{"formula": "Hf3RuPd2", "case": "(110) film, about 9 Å thick, with Pt for the outermost Pd", "xc": "hybrid DFT (HSE06)", "calculated band gap [eV]": 0.00}